First-principles data

[r2SCAN] 3C-SiC (space group F-43m), H–N defect pair (H_{i}–N_{C}), 3C polytype, charge 0, C2v symmetry, local vibrational mode: the highest of 4: share of the mode's kinetic energy (on the defect's H) = 0.96, angle of the motion from a ⟨110⟩ direction (for the defect's H) = 0 degrees
[LDA] polar orthorhombic (Pca21) HfO2 with Y on 6.25% of the cation sites and V on 6.25% of the cation sites, stress-free, one quasi-random Hf28Y2V2O64 cell, uniform polarization reversal with the polar and spacer layers swapping roles (remark: the same calculation in r2SCAN+rVV10 missed its lab check; another path to the same state is lower; real films switch at far lower fields): intrinsic coercive field from the path's steepest slope (forward) = 15.3 MV/cm, intrinsic coercive field from the path's steepest slope (backward) = 14.4 MV/cm